Computed values

1. Cu2SrGeSe4 in Ama2: AMSET without the carriers' screening of phonons (r2SCAN's bands fitted to HSE06's, with spin-orbit coupling) share of polar phonons in the pure crystal's scattering of electrons at 600 K 97 %, ratio of the best axis's peak power factor with electrons at 600 K by AMSET to the worst axis's at that doping 3.0, peak power factor with electrons at 600 K by AMSET along the best axis 12.9 μW/(cm K²), conductivity with 10¹⁹ electrons per cm³ at 600 K by AMSET 26 S/cm, mobility with 10¹⁹ electrons per cm³ at 600 K by AMSET 16 cm²/(V s)
2. La2Al2Si3 in C2/m, temperature: 1200: PET-MAD, by classical dynamics mean linear thermal expansion from 300 K to 1200 K in dynamics under a universal potential 12.6 10⁻⁶/K
3. YCu2Si2 in P4/nmm: r2SCAN volume 15.6 Å³ per atom
4. Bi3Sn2Cd2P in C2, temperature: 300, mass of: Bi, mass: 121.8: Boltzmann equation in r2SCAN+rVV10, with Bi's mass set to 121.8 (remark: without scattering by electrons; metallic, and in good metals electrons carry most of the heat; the lattice part leaves out scattering by electrons, so may be too high) lattice thermal conductivity along b at 300 K by the Boltzmann equation in r2SCAN, with one element's mass changed 1.26 W/(m K), lattice thermal conductivity along c at 300 K by the Boltzmann equation in r2SCAN, with one element's mass changed 1.17 W/(m K)
5. spinel Y2CdTe4 in Fd-3m: r2SCAN density 5.32 g/cm³, energy above competing phases 17 meV/atom, cohesive energy 3.99 eV/atom
6. ZnTe in F-43m: r2SCANh net magnetic moment 0.00 μB per atom
7. Ca3HgO4 in Pmmn: r2SCAN net magnetic moment 0.00 μB per atom
8. Al3YGe3 in R-3: r2SCAN net magnetic moment 0.00 μB per atom